Calculated properties

Q: What does r²SCAN on HSE06 geometries give for Zr on Al's site in wurtzite AlN (space group P63mc) (charge 0, spin 1/2, about Cs symmetry, nucleus: Al with 4 N at 1.87 to 1.91 Å, 3.3 Å from the atom with the most spin) (remark: the isotropic part lacks core polarization)?
A: The ²⁷Al isotropic hyperfine coupling constant is 19.5 MHz and the axial part b of the aluminum-27 hyperfine interaction (A∥ = A_iso + 2b) is 1.57 MHz.